Computed values

[DFT (r2SCAN)] MnThSe3 (Cmcm): specific heat at constant volume at 298 K = 0.230 J/g·K
[r2SCAN+rVV10] Ag2CdSnS4 (Pm) (remark: without LO-TO splitting): highest Γ-point phonon frequency = 359 1/cm
[r2SCAN+rVV10] BaS3 (P-421m), at 600 K: phonon frequency at 50% of cumulative κ_lat (grain size 100 nm) = 51 1/cm, phonon frequency at 90% of cumulative κ_lat (grain size 100 nm) = 92 1/cm
[DFT (r2SCAN)] Zr2InC MAX phase (remark: without LO-TO splitting): highest Γ-point phonon frequency = 565 1/cm
[r2SCAN+U] FeAs2O6 (C2/m), at 300 K: intragranular κ_lat along the a axis (grain size 100 nm) = 14 W m⁻¹ K⁻¹, lattice thermal conductivity along the b axis within a single 100 nm grain = 13 W m⁻¹ K⁻¹, grain-interior phonon thermal conductivity parallel to c at 100 nm grain size = 5.7 W m⁻¹ K⁻¹
[DFT (r2SCAN)] Sc4ZrN5 (Immm): temperature coefficient of resistivity at 300 K = 0.52 % per K, 77 K resistivity = 0.56 μΩ cm, ρ_wire (8 nm, 300 K, best of three axes) = 29 μΩ cm, current-weighted average electron MFP ⟨ℓ⟩ at 300 K = 14 nm, Drude scattering time τ at 300 K = 17 fs, electronic thermal conductivity κ_e at 300 K estimated using the Wiedemann-Franz law = 46 W m⁻¹ K⁻¹
[DFT (r2SCAN)] Ba3ZnPtO6 (R-3c): cell volume per atom = 15.4 Å^3/atom
[r2SCAN + spin-orbit coupling] LiCl·H2O (Cmcm), p-type transport: Seebeck coefficient α for a doping density of 1e+18/cm³ at 900 K = 881 uV/K, Seebeck coefficient α for a doping density of 1e+19/cm³ at 900 K = 683 uV/K, Seebeck coefficient α for a doping density of 1e+20/cm³ at 900 K = 485 uV/K, Seebeck coefficient α for a doping density of 1e+21/cm³ at 900 K = 289 uV/K